Simulation summary

Q: What does GGA-PBEsol give for Y2ZrN3 (I4/mmm) (remark: without LO-TO splitting)?
A: The ω_max(Γ) is 549 cm⁻¹.

Task: estimate the PET-OMat-S (machine-learned potential) result for Pt2AgCu5 (P4/mmm).
Answer: formation energy -0.08 eV/atom

Task: estimate the optB88-vdW result for 3R-niobium diselenide (+1% biaxial strain in the (0001) plane).
Answer: wavenumber of the lowest-lying optical phonon at the Brillouin zone centre (negative if imaginary) 122.0 cm⁻¹

Q: What does HISS give for Au3In (Pm-3m)?
A: The wavenumber of the lowest-lying optical phonon at the Brillouin zone centre (negative if imaginary) is 56.48 cm⁻¹.